Calculated properties

chalcopyrite MgSiAs₂ (I4̄2d), Zn_Si center, substituted fraction x = 1/10 by PBEsol => substitution energy 1.5 eV
NbW3S3Se5 (Pm), P substituting for S (site 2 of 3), 1 in 6 by PET-OMat-S (machine-learned potential) (remark: doubtful: it includes the strain energy of another functional's geometry) => substitution energy 1.3 eV
Cu2HgSnTe4 (I-42m), Si substituting for Te, 1 in 16 by PBEsol => substitution energy 1.4 eV
wolframite InNbO₄, As_Nb center, substituted fraction x = 1/4 by r2SCAN+D3(BJ)-ATM => substitution energy 6.0 eV
tetragonal ScNi₂Cu₄ (I4/mmm), Lu_Sc center, substituted fraction x = 1/4 by LDA (remark: doubtful: it includes the strain energy of another functional's geometry) => substitution energy -0.1 eV
orthorhombic ordered Mg₀.₇₅Hg₀.₂₅S (Cmmm), As_S center (next to 2 Hg and 4 Mg), substituted fraction x = 1/16 by PBEsol => substitution energy 2.3 eV
rhombohedral Hf₂ZrS₃Se₃ (R3), Bi_Zr center, substituted fraction x = 1/4 by rev-vdW-DF2 (remark: doubtful: it includes the strain energy of another functional's geometry) => substitution energy 4.4 eV
cubic Ni (Fm3̄m), As_Ni center, substituted fraction x = 1/27 by PET-OMat-S (machine-learned potential) => substitution energy -0.4 eV
1T-SiTe₂, C_Si center, substituted fraction x = 1/9 by HSE06+D3(BJ) (remark: doubtful: it includes the strain energy of another functional's geometry) => substitution energy 3.9 eV
tetragonal Pd₅GaP (P4/mmm), In_Ga center, substituted fraction x = 1/4 by r2SCAN+D3(BJ)+SOC (remark: doubtful: it includes the strain energy of another functional's geometry) => substitution energy -0.1 eV
cubic Ni₃Ga₇ (Im3̄m), Pt_Ni center, substituted fraction x = 1/12 by HSE06 => substitution energy -0.9 eV
rhombohedral LaPd₄ZnAl₂ (R3̄m), In_Zn center, substituted fraction x = 1/4 by PBEsol => substitution energy 0.7 eV
tetragonal FeIr₇ (I4/mmm), Co_Fe center, substituted fraction x = 1/4 by PBEsol => substitution energy 0.4 eV
cubic ZrRuSb (F4̄3m), Pb_Sb center, substituted fraction x = 1/8 by HSE06 => substitution energy 1.7 eV
BaSe3 (Pc), Bi substituting for Se (site 3 of 3), 1 in 24 by PET-OMat-S (machine-learned potential) => substitution energy 0.9 eV
monoclinic Ba₃Zn₄Ga₂ (C2/m), Al_Zn center (next to 2 Ga and 1 Zn), substituted fraction x = 1/12 by PET-MAD-S 1.6 (machine-learned potential) => substitution energy 0.1 eV
Y4ZrSi3 (P-31m), V substituting for Zr, 1 in 4 by LDA (remark: doubtful: it includes the strain energy of another functional's geometry) => substitution energy 1.0 eV
D019 Fe3Sn (P63/mmc), In substituting for Fe, 1 in 18 by r2SCAN+rVV10 => substitution energy 1.3 eV
MoMnGaC (P63mc), B substituting for C, 1 in 8 by r²SCAN => substitution energy -0.4 eV
hexagonal LiO (P6₃/mmc), Re_Li center (site 1 of 2), substituted fraction x = 1/16 by PBEsol (remark: doubtful: two programs disagree under PBEsol) => substitution energy -3.7 eV
hexagonal YInO₃ (P6₃cm), Pd_In center, substituted fraction x = 1/6 by r2SCAN+D3(BJ)-ATM => substitution energy 4.4 eV
trigonal AlB₃P₂As₂ (P3m1), Se_P center (site 1 of 2), substituted fraction x = 1/8 by LDA (remark: doubtful: it includes the strain energy of another functional's geometry) => substitution energy 1.7 eV
clinoenstatite-type MgGeO₃, Zn_Mg center (site 1 of 2), substituted fraction x = 1/8 by r²SCAN => substitution energy 3.1 eV
chalcopyrite ZnSnN₂, As_N center, substituted fraction x = 1/16 by r²SCAN => substitution energy 1.5 eV
cubic AuIn₂ (Fm3̄m), Ir_In center, substituted fraction x = 1/16 by PBEsol (remark: doubtful) => substitution energy 2.1 eV
rhombohedral LaAlO₃ (R3̄c), Ti_La center, substituted fraction x = 1/8 by SevenNet-0 (machine-learned potential) => substitution energy 3.6 eV
LaRh6Ge3As (P-6m2), Pb substituting for Ge, 1 in 9 by r²SCAN => substitution energy 1.7 eV
chalcopyrite AgGaTe₂, Ta_Ag center, substituted fraction x = 1/8 by r2SCAN+rVV10 => substitution energy 3.1 eV
tetragonal HfZrGe₂As₂ (P4mm), P_As center (5-fold site), substituted fraction x = 1/8 by HSE06 => substitution energy 0.0 eV
orthorhombic Hf₂GeSiO₈ (Cmm2), In_Si center, substituted fraction x = 1/4 by r2SCAN+D3(BJ)-ATM => substitution energy 4.7 eV
cubic Rb₂NaHgF₆ (Fm3̄m), Cd_Hg center, substituted fraction x = 1/4 by PBEsol => substitution energy -2.0 eV
CsYbS2 (P63/mmc), Cl substituting for S, 1 in 16 by MACE-MPA-0 (machine-learned potential) => substitution energy -2.6 eV